Simulation summary

Compound, Symmetry, Functional, Result
MgTi3C, Pm-3m, r²SCAN, density of states within about 0.2 eV of the Fermi energy 0.556 states/eV per atom; direction-averaged ω_p 3.417 eV; ρ_0λ averaged over transport directions 14.76 10⁻¹⁶ Ω m²
Y2Ir3Ga, R-3m, LDA, density of states within about 0.2 eV of the Fermi energy 0.562 states/eV per atom